We ran DFT-PBE on Al₂NP [P3m1, trigonal] and found that its c44 is 51.91 GPa.